Calculated properties

| Compound | Space group | System | Method | Remark | Result |
|---|---|---|---|---|---|
| Ba3SiO5 | I4/mcm | Ni atom occupying a Si lattice site (Ni_Si), 1 in 4 | HSE06 hybrid DFT | - | calculated widest band gap in the vicinity of the Fermi level 2.454 eV; calculated electronic gap between occupied and empty levels 1.135 eV; net magnetic moment of the simulation cell (spin only) 4 μ_B; highest spin magnetic moment among all atomic sites 2.120 μ_B |
| Mg2Cd3S4Se | Imm2 | Te atom occupying a S lattice site (Te_S) (site 2 of 4), 1 in 20 | HSE06 hybrid DFT | - | calculated widest band gap in the vicinity of the Fermi level 2.559 eV; calculated electronic gap between occupied and empty levels 2.559 eV |
| MnAl | P4/mmm | (101) surface, 6.4 Å film | HISS | - | magnetic moment 1.90 Bohr magnetons per atom |
| TaW2Sn | Ama2 | - | HSE06 hybrid DFT | - | D(E) averaged from about 0.4 eV below to about 0.4 eV above E_F 0.349 states/eV per atom |
| InGaS3 | Cmc21 | - | r²SCAN+D3(BJ) | - | hole effective mass (harmonic mean over directions) 0.805 mₑ |
| Co4NiCu | P3m1 | (11-20) surface, 4.9 Å film | GGA-PBEsol | - | vacuum work function 4.56 eV |
| Ti3Cu2O | P4132 | (001) surface, 6.6 Å film | vdW-DF-cx | doubtful: it includes the strain energy of another functional's geometry | surface energy γ 2.60 J/m^2 |
| V6RuPd | Pm-3 | neutral Ru on the vanadium site (Ru_V), 32-atom cell | r²SCAN+SOC | - | D(E) averaged from about 0.4 eV below to about 0.4 eV above E_F 0.915 states/eV per atom |